{"formula": "Cr2B", "sg": "I4/mcm", "xc": "PBEsol+DMFT", "maximum long-time d-shell magnetic moment in the paramagnetic phase [μ_B]": 0.216, "largest instantaneous d-electron local moment [μ_B]": 1.911, "quasiparticle mass enhancement 1/Z": 1.254}
{"formula": "LiVTe2", "sg": "P63/mmc", "xc": "PBEsol+DMFT", "maximum long-time d-shell magnetic moment in the paramagnetic phase [μ_B]": 0.445, "largest instantaneous d-electron local moment [μ_B]": 2.095}
{"formula": "NbO", "sg": "R-3m", "xc": "PBEsol+DMFT", "maximum long-time d-shell magnetic moment in the paramagnetic phase [μ_B]": 0.098, "largest instantaneous d-electron local moment [μ_B]": 1.524, "quasiparticle mass enhancement 1/Z": 1.124}
{"formula": "MnPdNi2", "sg": "P4/mmm", "xc": "PBEsol+DMFT", "maximum long-time d-shell magnetic moment in the paramagnetic phase [μ_B]": 3.746, "largest instantaneous d-electron local moment [μ_B]": 3.867}